Calculated properties

Within optB88-vdW//r²SCAN+rVV10, bis(2,4-dimethylpentadienyl)ruthenium adsorbed on β-Si3N4(0001) with 6.0 OH and 6.0 NH per nm² (1.50 nm² cell) (remark: not checked against measurements; the slab has a lower form) is found to have a molecular adsorption energy (negative if bound) of -1.03 eV.
(cyclopentadienyl)tris(dimethylamido)hafnium adsorbed on SiO2 (amorphous, Si-CH3 surface density 4.1/nm²) (1.45 nm² cell) was studied in HSE06-D3(BJ)//r²SCAN+rVV10 (remark: not checked against measurements; one patch of a glass that a learned potential made; the slab may have a lower form), where its molecular adsorption energy (negative if bound) equals -0.90 eV.
Bis(ethylcyclopentadienyl)ruthenium adsorbed on a full inhibitor layer of bis(dimethylamino)dimethylsilane (bound by SiMe2(NMe2)2 → SiC6H17N2* + ½ H2; 1.9 per nm²), less one molecule per cell, on Ru (0001), bare (1.57 nm² cell) was studied in rev-vdW-DF2//r²SCAN+rVV10 (remark: not checked against measurements), where its molecular adsorption energy (negative if bound) equals -1.00 eV.
Within HSE06-D3(BJ)//r²SCAN+rVV10, tetrakis(ethylmethylamido)hafnium adsorbed on a full inhibitor layer of (dimethylamino)trimethylsilane (bound by SiMe3(NMe2) + H* → SiC3H9* + C2H7N; 2.5 per nm²) on amorphous HfO2 surface with an OH density of 6.7 nm⁻² (1.19 nm² cell) (remark: not checked against measurements; one patch of a glass that a learned potential made) is found to have a molecular adsorption energy (negative if bound) of -1.08 eV.